{"compound": "(Mg, Hf)-codoped w-GaN with Mg on 8.33% and Hf on 8.33% of cation sites", "system": "unstressed, disorder represented by a single Ga₄₀Mg₄Hf₄N₄₈ quasirandom cell", "method": "r²SCAN+rVV10", "ECN of Ga": 4.0, "mean bond length of gallium atoms [Å]": 1.949, "ECN of Mg": 4.0, "mean bond length of magnesium atoms [Å]": 2.057, "ECN of Hf": 4.0, "mean bond length of hafnium atoms [Å]": 2.040}
{"compound": "layered hexagonal (held flat) GaN with Gd on 4.17% of the cation sites", "system": "stress-free, one quasi-random Ga46Gd2N48 cell", "method": "r²SCAN+rVV10", "ECN of Ga": 3.5, "mean bond length of gallium atoms [Å]": 1.944, "ECN of Gd": 4.5, "mean bond length of gadolinium atoms [Å]": 2.235, "ECN of N": 3.5, "mean bond length of nitrogen atoms [Å]": 1.947}
{"compound": "B-substituted Ga₀.₇₅Sc₀.₂₅N in the rocksalt structure (B cation-site fraction 4.17%)", "system": "unstressed, disorder represented by a single Ga₃₄Sc₁₂B₂N₄₈ quasirandom cell", "method": "r²SCAN+rVV10", "ECN of Ga": 5.5, "mean bond length of gallium atoms [Å]": 2.105, "ECN of Sc": 5.8, "mean bond length of scandium atoms [Å]": 2.193, "ECN of B": 3.0, "mean bond length of boron atoms [Å]": 1.495}
{"compound": "rutile TiO2 with 2 Ga for Ti and 2 interstitial Li in 8 formula units", "system": "lowest arrangement found, stress-free, space group C2", "method": "r²SCAN+rVV10", "remark": "not checked against measurements; functionals give different forms of the rutile cell", "ECoN(Ga)": 4.9, "maximum displacement of gallium atoms from their ideal sites [Å]": 0.38, "maximum displacement of oxygen atoms from their ideal sites [Å]": 0.24, "avg. bond distance for Li [Å]": 1.985, "min. Li bond length [Å]": 1.879, "ECoN(Li)": 4.7}
{"compound": "charge-compensated Ga-doped tetragonal Hf₀.₅Zr₀.₅O₂ (P42/nmc) with Ga on 12.5% of cation sites and vacancies on 3.12% of O sites", "system": "polar-phase (111) in-plane lattice, ε_∥ = -2%, this phase in its lowest-energy epitaxial orientation, single quasirandom Hf₁₄Zr₁₄Ga₄O₆₂ supercell", "method": "r²SCAN+rVV10", "remark": "the tetragonal cell is distorted, and is tetragonal only on average", "ECN of Ga": 4.1, "mean bond length of gallium atoms [Å]": 1.889, "ECN of Hf": 6.6, "mean bond length of hafnium atoms [Å]": 2.123, "ECN of Zr": 6.8, "mean bond length of zirconium atoms [Å]": 2.145}
{"compound": "layered hexagonal (held flat) GaN with Zn on 18.8% of the cation sites and compensating vacancies on 6.25% of the N sites", "system": "stress-free, one quasi-random Ga39Zn9N45 cell", "method": "r²SCAN+rVV10", "ECN of Ga": 3.7, "mean bond length of gallium atoms [Å]": 1.955, "ECN of Zn": 3.4, "mean bond length of zinc atoms [Å]": 2.007, "ECN of N": 3.9, "mean bond length of nitrogen atoms [Å]": 1.961}
{"compound": "wurtzite GaN with Li on 2.08% of the cation sites and Ti on 4.17% of the cation sites", "system": "stress-free, one quasi-random Ga45Ti2LiN48 cell", "method": "r²SCAN+rVV10", "ECN of Ga": 4.0, "mean bond length of gallium atoms [Å]": 1.944, "ECN of Ti": 4.0, "mean bond length of titanium atoms [Å]": 1.926, "ECN of Li": 4.0, "mean bond length of lithium atoms [Å]": 2.023}
{"compound": "GaN in the flat-layer P6_3/mmc-type hexagonal structure (planarity imposed), with Ca on 16.7% and Ti on 16.7% of cation sites", "system": "unstressed, disorder represented by a single Ga₃₂Ca₈Ti₈N₄₈ quasirandom cell", "method": "r²SCAN+rVV10", "ECN of Ga": 3.8, "mean bond length of gallium atoms [Å]": 1.984, "ECN of Ca": 4.8, "mean bond length of calcium atoms [Å]": 2.277, "ECN of Ti": 4.1, "mean bond length of titanium atoms [Å]": 1.976}
{"compound": "GaN held in the flat h-BN-type structure with 33.3% cation substitution by scandium arranged as complete [0001] columns", "system": "fully relaxed Ga₃₂Sc₁₆N₄₈ supercell", "method": "r²SCAN+rVV10", "ECN of Ga": 4.1, "mean bond length of gallium atoms [Å]": 2.004, "ECN of Sc": 4.7, "mean bond length of scandium atoms [Å]": 2.122, "ECN of N": 4.2, "mean bond length of nitrogen atoms [Å]": 2.041}
{"compound": "wurtzite GaN containing 16.7 at.% lutetium relative to total cations", "system": "(0001) layer biaxially strained by +1%, one Ga₄₀Lu₈N₄₈ quasirandom cell, no configurational averaging", "method": "r²SCAN+rVV10", "ECN of Ga": 4.0, "mean bond length of gallium atoms [Å]": 1.965, "ECN of Lu": 4.0, "mean bond length of lutetium atoms [Å]": 2.166, "ECN of N": 3.8, "mean bond length of nitrogen atoms [Å]": 1.984}
{"compound": "sphalerite-structure GaN:Nd (4.17 at.% of cations)", "system": "unstressed, disorder represented by a single Ga₄₆Nd₂N₄₈ quasirandom cell", "method": "r²SCAN+rVV10", "ECN of Ga": 4.0, "mean bond length of gallium atoms [Å]": 1.950, "ECN of Nd": 4.0, "mean bond length of neodymium atoms [Å]": 2.265, "ECN of N": 3.9, "mean bond length of nitrogen atoms [Å]": 1.953}
{"compound": "antipolar Pbca phase of Hf₀.₅Zr₀.₅O₂ with Ga substituted on 6.25% of the cation sites and 1.56% of the O sites vacant for charge compensation", "system": "polar-phase (001) in-plane lattice, ε_∥ = +1%, this phase in its lowest-energy epitaxial orientation, single quasirandom Hf₁₅Zr₁₅Ga₂O₆₃ supercell", "method": "r²SCAN+rVV10", "ECN of Ga": 4.9, "mean bond length of gallium atoms [Å]": 1.985, "ECN of Hf": 6.8, "mean bond length of hafnium atoms [Å]": 2.139, "ECN of Zr": 6.6, "mean bond length of zirconium atoms [Å]": 2.147}
{"compound": "wurtzite GaN with Ca on 4.17% of the cation sites and Nb on 2.08% of the cation sites", "system": "stress-free, one quasi-random Ga45Ca2NbN48 cell", "method": "r²SCAN+rVV10", "ECN of Ga": 4.0, "mean bond length of gallium atoms [Å]": 1.947, "ECN of Ca": 4.0, "mean bond length of calcium atoms [Å]": 2.236, "ECN of Nb": 4.0, "mean bond length of niobium atoms [Å]": 1.952}
{"compound": "wurtzite GaN containing 41.7 at.% scandium relative to total cations", "system": "(0001) layer biaxially strained by -2%, one Ga₂₈Sc₂₀N₄₈ quasirandom cell, no configurational averaging", "method": "r²SCAN+rVV10", "ECN of Ga": 4.0, "mean bond length of gallium atoms [Å]": 1.951, "ECN of Sc": 4.0, "mean bond length of scandium atoms [Å]": 2.063, "ECN of N": 3.9, "mean bond length of nitrogen atoms [Å]": 1.990}
{"compound": "zinc blende GaN with B on 6.25% of the cation sites", "system": "stress-free, one quasi-random Ga45B3N48 cell", "method": "r²SCAN+rVV10", "ECN of Ga": 4.0, "mean bond length of gallium atoms [Å]": 1.940, "ECN of B": 3.9, "mean bond length of boron atoms [Å]": 1.651, "ECN of N": 3.8, "mean bond length of nitrogen atoms [Å]": 1.903}
{"compound": "rock salt GaN with Mg on 8.33% of the cation sites and Zr on 8.33% of the cation sites", "system": "stress-free, one quasi-random Ga40Mg4Zr4N48 cell", "method": "r²SCAN+rVV10", "ECN of Ga": 5.9, "mean bond length of gallium atoms [Å]": 2.115, "ECN of Zr": 5.9, "mean bond length of zirconium atoms [Å]": 2.181, "ECN of Mg": 5.9, "mean bond length of magnesium atoms [Å]": 2.189}
{"compound": "wurtzite Ga₀.₇₅Sc₀.₂₅N containing 8.33 at.% indium relative to total cations", "system": "unstressed, disorder represented by a single Ga₃₂Sc₁₂In₄N₄₈ quasirandom cell", "method": "r²SCAN+rVV10", "ECN of Ga": 4.0, "mean bond length of gallium atoms [Å]": 1.959, "ECN of In": 4.0, "mean bond length of indium atoms [Å]": 2.127, "ECN of Sc": 4.0, "mean bond length of scandium atoms [Å]": 2.080}
{"compound": "GaN in the flat-layer P6_3/mmc-type hexagonal structure (planarity imposed), with Zn on 16.7% and Si on 16.7% of cation sites", "system": "unstressed, disorder represented by a single Ga₃₂Zn₈Si₈N₄₈ quasirandom cell", "method": "r²SCAN+rVV10", "ECN of Ga": 3.6, "mean bond length of gallium atoms [Å]": 1.938, "ECN of Zn": 3.6, "mean bond length of zinc atoms [Å]": 2.009, "ECN of Si": 3.8, "mean bond length of silicon atoms [Å]": 1.798}
{"compound": "GaN in the flat-layer P6_3/mmc-type hexagonal structure (planarity imposed), with Ca on 12.5% and Ti on 12.5% of cation sites", "system": "unstressed, disorder represented by a single Ga₃₆Ca₆Ti₆N₄₈ quasirandom cell", "method": "r²SCAN+rVV10", "ECN of Ga": 3.8, "mean bond length of gallium atoms [Å]": 1.972, "ECN of Ti": 4.3, "mean bond length of titanium atoms [Å]": 1.987, "ECN of Ca": 4.7, "mean bond length of calcium atoms [Å]": 2.269}
{"compound": "zb-GaN:Zn,Ti with Zn on 25% and Ti on 25% of cation sites", "system": "unstressed, disorder represented by a single Ga₂₄Zn₁₂Ti₁₂N₄₈ quasirandom cell", "method": "r²SCAN+rVV10", "ECN of Ga": 3.9, "mean bond length of gallium atoms [Å]": 1.945, "ECN of Ti": 3.9, "mean bond length of titanium atoms [Å]": 1.922, "ECN of Zn": 3.9, "mean bond length of zinc atoms [Å]": 2.020}
{"compound": "layered hexagonal GaN alloyed with Dy (8.33% of the cation sublattice), flat layers imposed", "system": "unstressed, disorder represented by a single Ga₄₄Dy₄N₄₈ quasirandom cell", "method": "r²SCAN+rVV10", "ECN of Ga": 3.6, "mean bond length of gallium atoms [Å]": 1.953, "ECN of Dy": 4.6, "mean bond length of dysprosium atoms [Å]": 2.232, "ECN of N": 3.5, "mean bond length of nitrogen atoms [Å]": 1.962}
{"compound": "layered hexagonal GaN alloyed with B (8.33% of the cation sublattice), flat layers imposed", "system": "0% biaxial strain relative to the wurtzite phase's (0001) plane, one Ga₄₄B₄N₄₈ SQS cell", "method": "r²SCAN+rVV10", "ECN of Ga": 3.2, "mean bond length of gallium atoms [Å]": 1.860, "ECN of B": 3.0, "mean bond length of boron atoms [Å]": 1.481, "ECN of N": 2.7, "mean bond length of nitrogen atoms [Å]": 1.767}
{"compound": "layered hexagonal GaN alloyed with Sc (45.8% of the cation sublattice), flat layers imposed", "system": "unstressed, disorder represented by a single Ga₂₆Sc₂₂N₄₈ quasirandom cell", "method": "r²SCAN+rVV10", "ECN of Ga": 4.2, "mean bond length of gallium atoms [Å]": 2.018, "ECN of Sc": 4.7, "mean bond length of scandium atoms [Å]": 2.132, "ECN of N": 4.4, "mean bond length of nitrogen atoms [Å]": 2.068}
{"compound": "rock-salt GaN with 6.25% of the cations replaced by Zn and 2.08% of the N atoms removed for charge neutrality", "system": "unstressed, disorder represented by a single Ga₄₅Zn₃N₄₇ quasirandom cell", "method": "r²SCAN+rVV10", "ECN of Ga": 5.8, "mean bond length of gallium atoms [Å]": 2.098, "ECN of Zn": 5.9, "mean bond length of zinc atoms [Å]": 2.190, "ECN of N": 5.9, "mean bond length of nitrogen atoms [Å]": 2.102}